Calculated properties

InScZnO4 in R3m, No. 160 | LDA | bulk modulus B0 169 GPa